DFT results

compound & space group & theory & remark & E_f [eV per atom] \\
\hline
trigonal MoSnSe2S2 & P3m1 & PBE & doubtful: it includes the strain energy of another functional's geometry & -0.31 \\
trigonal MoWCSi & P3m1 & r²SCAN & - & -0.04 \\